Computed values

When TiRu₂Ta (Fm3̄m) is calculated with DFT-PBEsol, the volume is 14.8 Å³/atom.